Computed values

Compound, Theory, D_calc [g cm⁻³], Cohesive energy of the solid [eV per atom], measured
tellurite (tellurium dioxide), r2SCAN, 5.50, 3.67, "density 5.7514 g/cm³ (tellurite, 298 K, X-ray diffraction); TeO2 (P41212): cohesive energy 241.8 kcal/mol, or 3.495 eV per atom"